First-principles data

| Compound | Symmetry | Case | Theory | Result |
|---|---|---|---|---|
| CdHgSSe | Pm | Sb substituting for Cd (site 1 of 2), 1 in 8 | r²SCAN | substitution energy 2.57 eV |
| Ga4N2PAs | Cm | - | PBEsol | formation energy -0.16 eV per atom |
| STa2 | - | two-dimensional (2D) nanosheet | r2SCAN+D3(BJ)-ATM | calculated gap between filled and empty levels 0.000 eV |
| Sr4SbP2 | I-42d | neutral P vacancy, 28-atom cell | r²SCAN | mean outward shift of the defect site's first shell of neighbours 0.251 Å; largest shift of a host atom 0.325 Å |